Relaxed structures from a DFT study of the reaction In (adatom) + Si (top layer) → In (top layer) + Si (adatom) (an adatom's exchange into the top layer) on clean Si(001)-2×1, strained by +1.5% in its plane

They can include metastable forms and reference structures, such as a clean host or a free molecule. Learned potentials proposed many of the starting structures, and made any amorphous part.

A slab (H32InSi112, net moment 1 μB), relaxed in r2SCAN+rVV10 with the first 64 atoms held:
145
Lattice="15.6054 0 0 0 15.6054 0 0 0 25" pbc="T T F"
H 1.951 0.807 6
H 5.852 0.807 6
H 9.753 0.807 6
H 13.655 0.807 6
H 1.951 3.094 6
H 5.852 3.094 6
H 9.753 3.094 6
H 13.655 3.094 6
H 1.951 4.708 6
H 5.852 4.708 6
H 9.753 4.708 6
H 13.655 4.708 6
H 1.951 6.996 6
H 5.852 6.996 6
H 9.753 6.996 6
H 13.655 6.996 6
H 1.951 8.61 6
H 5.852 8.61 6
H 9.753 8.61 6
H 13.655 8.61 6
H 1.951 10.897 6
H 5.852 10.897 6
H 9.753 10.897 6
H 13.655 10.897 6
H 1.951 12.511 6
H 5.852 12.511 6
H 9.753 12.511 6
H 13.655 12.511 6
H 1.951 14.798 6
H 5.852 14.798 6
H 9.753 14.798 6
H 13.655 14.798 6
Si 1.951 1.951 6.955
Si 5.852 1.951 6.955
Si 9.753 1.951 6.955
Si 13.655 1.951 6.955
Si 1.951 5.852 6.955
Si 5.852 5.852 6.955
Si 9.753 5.852 6.955
Si 13.655 5.852 6.955
Si 1.951 9.753 6.955
Si 5.852 9.753 6.955
Si 9.753 9.753 6.955
Si 13.655 9.753 6.955
Si 1.951 13.655 6.955
Si 5.852 13.655 6.955
Si 9.753 13.655 6.955
Si 13.655 13.655 6.955
Si 0 1.951 8.3
Si 3.901 1.951 8.3
Si 7.803 1.951 8.3
Si 11.704 1.951 8.3
Si 0 5.852 8.3
Si 3.901 5.852 8.3
Si 7.803 5.852 8.3
Si 11.704 5.852 8.3
Si 0 9.753 8.3
Si 3.901 9.753 8.3
Si 7.803 9.753 8.3
Si 11.704 9.753 8.3
Si 0 13.655 8.3
Si 3.901 13.655 8.3
Si 7.803 13.655 8.3
Si 11.704 13.655 8.3
Si 11.729 0.007 9.649
Si 15.579 0.001 9.644
Si 3.908 3.891 9.624
Si 7.777 3.903 9.63
Si 11.738 3.898 9.638
Si 15.583 3.898 9.649
Si 3.905 7.813 9.638
Si 7.776 7.809 9.638
Si 11.741 7.805 9.632
Si 15.583 7.804 9.635
Si 3.955 11.701 9.642
Si 7.773 11.699 9.637
Si 15.578 11.706 9.642
Si 3.93 0.004 9.668
Si 7.777 -0.001 9.651
Si 11.716 11.697 9.653
Si 1.938 0.03 10.934
Si 9.752 0.02 10.928
Si 1.957 3.901 10.93
Si 9.755 3.901 10.894
Si 1.934 7.776 10.928
Si 9.767 7.801 10.893
Si 1.97 11.707 10.886
Si 9.728 11.675 10.925
Si 5.834 3.876 11.008
Si 13.665 7.802 11.046
Si 5.833 7.851 11.03
Si 13.656 0.004 11.065
Si 13.654 3.889 11.065
Si 5.877 11.692 11.083
Si 13.65 11.711 11.066
Si 5.87 15.6 11.1
Si 9.755 1.987 12.249
Si 9.83 5.851 12.184
Si 9.71 9.713 12.246
Si 1.978 9.751 12.196
Si 9.737 13.649 12.201
Si 1.973 13.659 12.203
Si 1.929 1.965 12.279
Si 1.949 5.843 12.273
Si 5.815 5.86 12.288
Si 13.716 5.857 12.421
Si 13.659 9.755 12.431
Si 13.664 1.938 12.465
Si 5.892 1.972 12.463
Si 5.885 9.756 12.508
Si 5.871 13.63 12.488
Si 13.628 13.657 12.455
Si 7.844 5.869 13.449
Si 11.69 5.848 13.648
Si 3.868 1.936 13.701
Si 11.614 1.895 13.702
Si 0.084 5.701 13.746
Si 3.9 5.866 13.686
Si 0.093 9.706 13.676
Si 11.625 9.71 13.682
Si 3.817 9.919 13.714
Si 3.814 13.484 13.72
Si 7.923 13.546 13.735
Si 0.079 13.7 13.68
Si 11.579 13.743 13.706
Si 0.064 2.098 13.757
Si 7.908 2.098 13.785
Si 7.925 9.717 13.814
Si 3.029 7.86 14.366
Si 1.042 11.705 14.441
Si 10.689 11.706 14.447
Si 3.02 15.539 14.389
Si 8.795 0.016 14.454
Si 0.755 0.061 14.756
Si 11.035 3.907 14.759
Si 0.764 7.736 14.752
Si 10.969 7.757 14.799
In 2.673 3.915 14.936
Si 8.669 4.096 14.904
Si 8.596 7.655 14.894
Si 11.019 0.016 15.038
Si 8.481 11.667 15.103
Si 3.257 11.699 15.175
Si 0.091 3.908 15.335
Si 7.362 5.843 15.815

A slab (H32InSi112, net moment 1 μB), relaxed in r2SCAN+rVV10 with the first 64 atoms held:
145
Lattice="15.6054 0 0 0 15.6054 0 0 0 22.5" pbc="T T F"
H 1.951 0.807 6
H 5.852 0.807 6
H 9.753 0.807 6
H 13.655 0.807 6
H 1.951 3.094 6
H 5.852 3.094 6
H 9.753 3.094 6
H 13.655 3.094 6
H 1.951 4.708 6
H 5.852 4.708 6
H 9.753 4.708 6
H 13.655 4.708 6
H 1.951 6.996 6
H 5.852 6.996 6
H 9.753 6.996 6
H 13.655 6.996 6
H 1.951 8.61 6
H 5.852 8.61 6
H 9.753 8.61 6
H 13.655 8.61 6
H 1.951 10.897 6
H 5.852 10.897 6
H 9.753 10.897 6
H 13.655 10.897 6
H 1.951 12.511 6
H 5.852 12.511 6
H 9.753 12.511 6
H 13.655 12.511 6
H 1.951 14.798 6
H 5.852 14.798 6
H 9.753 14.798 6
H 13.655 14.798 6
Si 1.951 1.951 6.955
Si 5.852 1.951 6.955
Si 9.753 1.951 6.955
Si 13.655 1.951 6.955
Si 1.951 5.852 6.955
Si 5.852 5.852 6.955
Si 9.753 5.852 6.955
Si 13.655 5.852 6.955
Si 1.951 9.753 6.955
Si 5.852 9.753 6.955
Si 9.753 9.753 6.955
Si 13.655 9.753 6.955
Si 1.951 13.655 6.955
Si 5.852 13.655 6.955
Si 9.753 13.655 6.955
Si 13.655 13.655 6.955
Si 0 1.951 8.3
Si 3.901 1.951 8.3
Si 7.803 1.951 8.3
Si 11.704 1.951 8.3
Si 0 5.852 8.3
Si 3.901 5.852 8.3
Si 7.803 5.852 8.3
Si 11.704 5.852 8.3
Si 0 9.753 8.3
Si 3.901 9.753 8.3
Si 7.803 9.753 8.3
Si 11.704 9.753 8.3
Si 0 13.655 8.3
Si 3.901 13.655 8.3
Si 7.803 13.655 8.3
Si 11.704 13.655 8.3
Si 3.954 0.001 9.649
Si 7.783 0.001 9.647
Si 11.765 -0.001 9.637
Si 3.921 3.898 9.637
Si 7.746 3.898 9.63
Si 11.72 3.899 9.642
Si 15.551 3.896 9.64
Si 3.946 7.804 9.644
Si 7.786 7.806 9.639
Si 11.76 7.806 9.635
Si 15.58 7.808 9.637
Si 3.915 11.704 9.646
Si 7.744 11.705 9.636
Si 11.724 11.704 9.646
Si 15.557 11.702 9.649
Si 15.599 0.001 9.652
Si 1.982 0.003 10.917
Si 9.786 0 10.88
Si 1.93 3.872 10.882
Si 9.72 3.899 10.877
Si 1.957 7.816 10.889
Si 9.782 7.806 10.879
Si 1.93 11.701 10.908
Si 9.723 11.707 10.879
Si 5.874 0.004 11.094
Si 5.837 3.887 11.07
Si 13.629 3.895 11.081
Si 5.877 7.813 11.074
Si 13.672 7.813 11.08
Si 5.829 11.712 11.081
Si 13.634 11.706 11.093
Si 13.681 15.6 11.083
Si 1.897 5.839 12.129
Si 1.99 1.957 12.228
Si 9.753 1.952 12.188
Si 9.744 5.852 12.179
Si 1.945 9.743 12.22
Si 9.755 9.757 12.187
Si 1.958 13.65 12.207
Si 9.756 13.657 12.188
Si 5.869 5.848 12.437
Si 13.64 1.943 12.477
Si 5.847 1.955 12.495
Si 13.613 5.855 12.457
Si 5.869 9.763 12.473
Si 13.655 9.756 12.493
Si 5.855 13.655 12.486
Si 13.661 13.658 12.493
Si 3.757 5.84 13.533
Si 0.078 5.819 13.643
Si 11.581 1.847 13.721
Si 3.796 1.913 13.747
Si 0.104 1.965 13.695
Si 7.917 2.057 13.71
Si 7.91 5.751 13.706
Si 11.568 5.953 13.712
Si 3.815 9.704 13.708
Si 11.587 9.653 13.716
Si 0.112 9.877 13.736
Si 7.924 9.865 13.714
Si 0.122 13.556 13.726
Si 7.921 13.554 13.714
Si 3.799 13.763 13.728
Si 11.589 13.76 13.715
Si 8.8 0.004 14.437
Si 10.696 3.9 14.448
Si 8.789 7.806 14.436
Si 2.897 11.735 14.447
Si 10.707 11.707 14.44
Si 1.051 15.575 14.432
Si 0.922 7.819 14.459
Si 0.863 3.914 14.78
Si 3.213 3.936 14.831
Si 3.193 7.737 14.876
Si 3.266 0.019 15.116
Si 8.459 3.906 15.129
Si 11.018 7.803 15.125
Si 0.675 11.719 15.138
Si 8.481 11.709 15.134
Si 11.026 15.604 15.135
In 4.338 5.798 16.635

A slab (H32InSi112, net moment 1 μB), relaxed in r2SCAN+rVV10 with the first 64 atoms held:
145
Lattice="15.6054 0 0 0 15.6054 0 0 0 22.5" pbc="T T F"
H 1.951 0.807 6
H 5.852 0.807 6
H 9.753 0.807 6
H 13.655 0.807 6
H 1.951 3.094 6
H 5.852 3.094 6
H 9.753 3.094 6
H 13.655 3.094 6
H 1.951 4.708 6
H 5.852 4.708 6
H 9.753 4.708 6
H 13.655 4.708 6
H 1.951 6.996 6
H 5.852 6.996 6
H 9.753 6.996 6
H 13.655 6.996 6
H 1.951 8.61 6
H 5.852 8.61 6
H 9.753 8.61 6
H 13.655 8.61 6
H 1.951 10.897 6
H 5.852 10.897 6
H 9.753 10.897 6
H 13.655 10.897 6
H 1.951 12.511 6
H 5.852 12.511 6
H 9.753 12.511 6
H 13.655 12.511 6
H 1.951 14.798 6
H 5.852 14.798 6
H 9.753 14.798 6
H 13.655 14.798 6
Si 1.951 1.951 6.955
Si 5.852 1.951 6.955
Si 9.753 1.951 6.955
Si 13.655 1.951 6.955
Si 1.951 5.852 6.955
Si 5.852 5.852 6.955
Si 9.753 5.852 6.955
Si 13.655 5.852 6.955
Si 1.951 9.753 6.955
Si 5.852 9.753 6.955
Si 9.753 9.753 6.955
Si 13.655 9.753 6.955
Si 1.951 13.655 6.955
Si 5.852 13.655 6.955
Si 9.753 13.655 6.955
Si 13.655 13.655 6.955
Si 0 1.951 8.3
Si 3.901 1.951 8.3
Si 7.803 1.951 8.3
Si 11.704 1.951 8.3
Si 0 5.852 8.3
Si 3.901 5.852 8.3
Si 7.803 5.852 8.3
Si 11.704 5.852 8.3
Si 0 9.753 8.3
Si 3.901 9.753 8.3
Si 7.803 9.753 8.3
Si 11.704 9.753 8.3
Si 0 13.655 8.3
Si 3.901 13.655 8.3
Si 7.803 13.655 8.3
Si 11.704 13.655 8.3
Si 11.729 0.007 9.65
Si 15.579 0.001 9.644
Si 3.908 3.891 9.624
Si 7.777 3.903 9.63
Si 11.738 3.898 9.638
Si 15.583 3.898 9.649
Si 3.905 7.813 9.638
Si 7.776 7.809 9.638
Si 11.741 7.805 9.632
Si 15.583 7.804 9.635
Si 3.955 11.701 9.642
Si 7.773 11.699 9.637
Si 15.578 11.706 9.642
Si 3.93 0.004 9.668
Si 7.777 -0.001 9.651
Si 11.716 11.697 9.653
Si 1.938 0.03 10.933
Si 9.751 0.021 10.928
Si 1.957 3.901 10.93
Si 9.755 3.901 10.894
Si 1.934 7.776 10.928
Si 9.767 7.801 10.893
Si 1.97 11.707 10.886
Si 9.728 11.675 10.925
Si 5.834 3.876 11.008
Si 13.665 7.802 11.046
Si 5.833 7.851 11.03
Si 13.656 0.004 11.064
Si 13.654 3.889 11.065
Si 5.877 11.692 11.083
Si 13.65 11.711 11.066
Si 5.87 15.6 11.101
Si 9.755 1.987 12.249
Si 9.83 5.851 12.183
Si 9.71 9.713 12.246
Si 1.979 9.751 12.195
Si 9.737 13.65 12.201
Si 1.973 13.659 12.203
Si 1.929 1.965 12.279
Si 1.949 5.843 12.273
Si 5.815 5.86 12.289
Si 13.717 5.857 12.421
Si 13.659 9.755 12.431
Si 13.664 1.938 12.464
Si 5.892 1.972 12.463
Si 5.885 9.756 12.508
Si 5.871 13.63 12.488
Si 13.629 13.657 12.455
Si 7.844 5.869 13.449
Si 11.69 5.848 13.647
Si 3.868 1.936 13.701
Si 11.614 1.895 13.702
Si 0.084 5.701 13.746
Si 3.9 5.866 13.686
Si 0.094 9.707 13.675
Si 11.625 9.71 13.682
Si 3.817 9.919 13.714
Si 3.814 13.484 13.721
Si 7.923 13.545 13.735
Si 0.08 13.7 13.68
Si 11.579 13.742 13.705
Si 0.064 2.098 13.757
Si 7.908 2.098 13.785
Si 7.925 9.717 13.814
Si 3.03 7.86 14.368
Si 1.042 11.706 14.442
Si 10.688 11.705 14.447
Si 3.019 15.539 14.389
Si 8.795 0.016 14.454
Si 0.755 0.061 14.756
Si 11.035 3.907 14.759
Si 0.764 7.736 14.751
Si 10.968 7.757 14.799
In 2.672 3.914 14.936
Si 8.669 4.096 14.905
Si 8.596 7.655 14.894
Si 11.018 0.016 15.036
Si 8.48 11.667 15.103
Si 3.258 11.699 15.176
Si 0.09 3.907 15.334
Si 7.361 5.844 15.815
